Q: What does r2SCAN give for Sr3Cu4As4 in P-3m1?
A: The net magnetic moment is 0.00 μB per atom.